r²SCAN+rVV10 shifted to the HSE06 gap gives tetragonal Br₂Cl₄Fr₂Po (I4/mmm, no. 139) a static index of refraction (electronic only) of 2.00, an electronic dielectric constant of 4.00, a refractive index at 589 nm of 2.09, an optical anisotropy Δn in the long-wavelength limit of 0.114, a double refraction for 589 nm light of 0.157 and a constringence of 15.
r²SCAN gives cubic O₆SnSr₂Ti (Fm-3m, no. 225) a computed energy gap of 3.57 eV.
r²SCAN+rVV10 gives orthorhombic CaLa₂Se₃ (Immm, no. 71) a wavelength of the reflectance dip of 440 nm and a reflectance at the dip of 9 %.
r²SCAN+rVV10 predicts that triclinic C₁₄H₁₀BrN₃O₃S (P-1, no. 2) has a hole effective mass m_h* at 7° from [100] of 6.4 m0 and a hole effective mass at 8° from the normal to the ac plane of 9.7 m0.
r²SCAN gives rhombohedral Al₃FeY₂ (R-3m, no. 166) a n(Y 4d) per atom summed over filled states of 2.2, an yttrium 4d band centre (filled states only, Fermi level at zero) of -1.96 eV, a n(Fe 3d) per atom summed over filled states of 6.6, an iron 3d band centre (filled states only, Fermi level at zero) of -2.70 eV, a n(Al 3p) per atom summed over filled states of 2.4 and an aluminum 3p band centre (filled states only, Fermi level at zero) of -2.87 eV.
r²SCAN+rVV10 gives rhombohedral PSe₂Zr₂ (R-3m, no. 166) a maximum ρλ over the transport axes of 127 ×10⁻¹⁶ Ω m².
r²SCAN gives tetragonal CuIrMg₂ (P4/mmm, no. 123) a hyperbolic bandwidth of 0.00 eV and an average interband contribution to Im(ε) in the 800–2500 nm range of 36.
r²SCAN gives tetragonal CoPtSn₄ (P4/mmm, no. 123) an Im ε_inter at ħω = 0.5 eV of 42, an Im ε_inter at ħω = 0.75 eV of 25, an Im ε_inter at ħω = 1 eV of 25, an Im ε_inter at ħω = 1.25 eV of 20, an Im ε_inter at ħω = 1.5 eV of 21 and an Im ε_inter at ħω = 2 eV of 27.